Simulation summary

compound; space group; system; theory; remark; result
sodium iron phosphide (NaFeP); P4/nmm; -; PBEsol+DMFT; -; "maximum PM-phase persistent d-shell moment 0.228 Bohr magnetons; max. instantaneous d moment 1.718 Bohr magnetons; effective mass enhancement 1.384"
manganese iron rhodium germanide (MnFeRhGe); F-43m; -; PBEsol+DMFT; -; "maximum PM-phase persistent d-shell moment 3.443 Bohr magnetons; max. instantaneous d moment 3.624 Bohr magnetons"
VCo3Ni2; C2/m; -; PBEsol+DMFT; -; "maximum PM-phase persistent d-shell moment 0.478 Bohr magnetons; max. instantaneous d moment 1.866 Bohr magnetons; effective mass enhancement 1.715"
Y-Co-Pd compound Y5CoPd4; P4/mmm; cell parameters taken from Y5CoAg4; PBEsol+DMFT; -; "maximum PM-phase persistent d-shell moment 0.838 Bohr magnetons; max. instantaneous d moment 1.645 Bohr magnetons; effective mass enhancement 1.608"
copper tin zinc oxide (CuSnZn2O4); Imm2; under 8 GPa pressure; PBEsol+DMFT; doubtful: the run may have ended in a false, metastable or unconverged electronic or spin state; "maximum PM-phase persistent d-shell moment 0.000 Bohr magnetons; max. instantaneous d moment 0.219 Bohr magnetons; effective mass enhancement 1.000"
NbV2Se4Te2; P3m1; -; PBEsol+DMFT; -; "maximum PM-phase persistent d-shell moment 0.684 Bohr magnetons; max. instantaneous d moment 1.920 Bohr magnetons; effective mass enhancement 1.455"
Sc-Ni-In compound Sc4Ni3In; R-3m; -; PBEsol+DMFT; -; "maximum PM-phase persistent d-shell moment 0.093 Bohr magnetons; max. instantaneous d moment 1.022 Bohr magnetons; effective mass enhancement 1.169"
Co-Pt compound Co2Pt; Cmcm; -; PBEsol+DMFT; -; "maximum PM-phase persistent d-shell moment 0.968 Bohr magnetons; max. instantaneous d moment 1.689 Bohr magnetons; effective mass enhancement 2.269"
WCrSi4C6; P3m1; -; PBEsol+DMFT; -; "maximum PM-phase persistent d-shell moment 1.576 Bohr magnetons; max. instantaneous d moment 2.322 Bohr magnetons"
Mg3NbO4; Cmmm; -; PBEsol+DMFT; -; "maximum PM-phase persistent d-shell moment 1.304 Bohr magnetons; max. instantaneous d moment 1.878 Bohr magnetons"
sodium silver titanium telluride (NaAg3TiTe4); P-43m; -; PBEsol+DMFT; -; "maximum PM-phase persistent d-shell moment 0.059 Bohr magnetons; max. instantaneous d moment 1.582 Bohr magnetons"
barium niobium oxide (BaNb5O8); P4/m; -0.75% equibiaxial strain in (001); PBEsol+DMFT; -; "maximum PM-phase persistent d-shell moment 0.038 Bohr magnetons; max. instantaneous d moment 1.540 Bohr magnetons; effective mass enhancement 1.101"
lanthanum copper oxide (La4CuO7); C2/m; ε_[100] = +0.8%, uniaxial; PBEsol+DMFT; -; "maximum PM-phase persistent d-shell moment 0.102 Bohr magnetons; max. instantaneous d moment 0.744 Bohr magnetons; effective mass enhancement 1.418"
Li-Lu-Ni-Pb compound LiLuNiPb; F-43m; -; PBEsol+DMFT; -; "maximum PM-phase persistent d-shell moment 0.025 Bohr magnetons; max. instantaneous d moment 0.974 Bohr magnetons"
C11b MoGe2; -; ε_[110] = -0.8%, uniaxial; PBEsol+DMFT; -; "maximum PM-phase persistent d-shell moment 0.070 Bohr magnetons; max. instantaneous d moment 1.711 Bohr magnetons; effective mass enhancement 1.069"
Sc-Ru-Sn compound ScRuSn5; P4/mmm; -; PBEsol+DMFT; -; "maximum PM-phase persistent d-shell moment 0.088 Bohr magnetons; max. instantaneous d moment 1.422 Bohr magnetons; effective mass enhancement 1.050"